First-principles data

SiClF2 adsorbed on Si-terminated PtSi(011) (axes b < a < c) was studied in rev-vdW-DF2, where its q_ads (Bader) equals -0.20 e, its Δφ on adsorption at 1.58 nm² per adsorbate equals 0.23 eV and its highest harmonic wavenumber of the adsorbate equals 891 cm-1.
electron-induced heterolytic cleavage of gas-phase Mg(O2CH) into the Mg cation and the O2CH anion was studied in r²SCAN-D4//ωB97X-D3(BJ) (remark: not checked against measurements), where its 0 K thermochemical limit for the reaction equals 7.87 eV.
Within rev-vdW-DF2 on r²SCAN+rVV10 geometries, the reaction Si-O + H2O → Si-OH + H-O of one molecule with one Si-O bond in organosilicate glass (SiCOH) with 25% of its bridges as Si-CH2-Si (Si32C16O48H32 model) (at one 1.63 Å bond picked for a low transition state, with the attacked Si bonded to 3 O and 1 C, and the leaving O to 2 Si at an angle of 138° to the bond) (remark: not checked against measurements; the glass is a bond-switching model) is found to have an energy of the pre-reaction complex relative to the gas-phase molecule and the bare glass of -0.50 eV.
Within r²SCAN+rVV10, the reaction Si-O + H2 → Si-H + H-O of one molecule with one Si-O bond in phosphosilicate glass with one P to eight Si (modelled as Si32P4O74) (at one 1.62 Å bond picked as typical, with the attacked Si bonded to 4 O, and the leaving O to 2 Si at an angle of 148° to the bond, at the transition state) (remark: the glass is a bond-switching model) is found to have a wavenumber of the imaginary mode with the remaining glass immobilised of 671 cm-1, an interatomic distance from the attacked Si center to the leaving-group O of 1.92 Å, an internuclear distance r between the target silicon and the molecule's hydrogen atom that attacks it of 1.64 Å, a distance between the attacking H of the molecule and the transferred H of 1.18 Å and a distance d(O–H) between the leaving and transferred atoms of 1.10 Å.
NH2 on fluorinated r-TiO2(110) with terminal and bridging F densities of 5.2 and 5.2 nm⁻² (coverage 0.87 per nm², intact) was studied in ωB97M-V//r²SCAN+rVV10 (remark: not checked against measurements; depends on the slab's thickness; the surface is metastable, as it has a lower form), where its energy of adsorption, negative when adsorption is favorable equals -0.53 eV.
Within r²SCAN-D4/SMD//B3LYP-D4, the SiON wet-etch step in which OH⁻ cleaves the Si-O bond of the model cluster Si(OSiH3)2(NH2)-OSiH3 in water (3 further explicit waters, etchant at 1 mol/L, associative path) (remark: this method missed its lab check; the change with temperature is unreliable) is found to have a per-bond log10 TST rate (rate in s⁻¹) for 1 M etchant at T = 80 °C of 4.8.
Within rev-vdW-DF2, the reaction TiF4* + Si* → TiF3* + SiF* on Si-terminated C54-TiSi2(111) precovered with 8.8 Si per nm² (1.36 nm² cell) (remark: this method puts whole depositions too far uphill) is found to have a reaction energy for separately adsorbed reactants and products of -0.15 eV.
A Cr_Ga center in InGaZnO4 (IGZO) (P2/m) (Ga and Zn ordered in rows, charge +1, spin 1, about Cs symmetry, nucleus: In with 6 O at 2.16 to 2.27 Å, 3.61 Å from the atom with the most spin) was studied in r²SCAN on HSE06 geometries (remark: the isotropic part lacks core polarization), where its isotropic part of the ¹¹⁵In hyperfine interaction equals 22.9 MHz and its anisotropic ¹¹⁵In hyperfine interaction constant b (A∥ = a + 2b) equals 1.39 MHz.
An inhibitor layer of 1,3-diisopropylimidazol-2-ylidene (bound by IiPr → C9H15N2* + ½ H2) on clean (0001) facet of Ru (1.57 nm² cell) was studied in r²SCAN+rVV10 (remark: this method missed its lab check on layers' densities and losses), where its saturation uptake per unit area, until sites run out or further molecules gain over 2.0 eV less than the first equals 1.9 molecules per nm².
Within r2SCAN meta-GGA, the coincidence interface of Si-terminated CoSi2(111) with Ti(0001) (matched at 7:12 surface cells, rotated by 10.9°, Ti strained by -2.2% and -2.2%) (remark: an idealized interface; the partner has distorted; the interface was relaxed in a higher electronic state) is found to have a closest Co-Ti contact distance between the two sides of the interface of 2.64 Å and a closest Si-Ti contact distance between the two sides of the interface of 2.46 Å.
Si on Ni's site in MnP-type NiSi (Pnma) was studied in r2SCAN meta-GGA (remark: not checked against measurements), where its Ω_rel equals 5.7 Å^3, its slope of the defect formation energy versus biaxial strain in the (001) plane (tensile positive) equals -107 meV/% and its strain derivative of the defect formation energy under uniaxial tension along [100] equals 32 meV/%.
Within r2SCAN meta-GGA, the (H_i–B_Al) defect complex in wurtzite aluminum nitride (charge +1, Cs symmetry, local vibrational mode: the 3rd highest of 3) is found to have a H→D isotope shift of the defect's harmonic vibrational frequency of -8.4 cm-1, a harmonic frequency ratio r = ω(H)/ω(D) for deuterium substitution of the defect's hydrogen of 1.009 and a Δω_harm (¹¹B→¹⁰B at defect B) of 26.3 cm-1.
Within rev-vdW-DF2, solid Ga(C5H11N)Cl3 (C5H11N has SMILES C1CCNCC1) (molecular crystal, space group P-1, 2 formula units per primitive cell) is found to have a ρ_calc of 1.740 g/cc and a lowest optical phonon frequency at Γ of 31 cm-1.
Within rev-vdW-DF2//r²SCAN+rVV10, the reaction Y(Me2amd)* + 2 F* → Y vacancy + YF2(Me2amd)(g) (Me2amd = N,N'-dimethylacetamidinate) at a top Y atom (originally bonded to 8 F) on YF3(010) (1.66 nm² cell) (remark: not checked against measurements) is found to have an E_des of the etch product of 4.88 eV.
Within rev-vdW-DF2, the sublimation 1/2 Os2(C5HF6N2)2(CO)6(s) → OsC8F6HN2O3(g) (C5HF6N2 has SMILES FC(F)(F)c1cc(C(F)(F)F)[n-]n1) (molecular crystal, space group P-421m, 2 formula units per primitive cell) (remark: this method missed its lab check on differences between like compounds; this functional's sublimation energies depend on the pseudopotentials) is found to have a ΔE_sub (static, no vibrations) of 310.9 kJ mol⁻¹ and a heat of sublimation at 298 K of 302.0 kJ mol⁻¹.
the breaking of the Si-Si bond in SiH2-SiH2 by HF2⁻ in water (amorphous silicon modeled as the ring SiH2(SiH2)4) (3 further explicit waters, etchant at 1 mol/L, associative path) was studied in PBE0-D3(BJ)/SMD//B3LYP-D4 (remark: this method missed its lab check; no saddle was found, so a constrained structure stands in for it; in ωB97M-V/SMD it lies below a neighboring minimum, so is no barrier from that side), where its G(TS2) − G(separated reactants) for the Si–Si bond-breaking step at 25 °C equals 89.5 kJ mol⁻¹.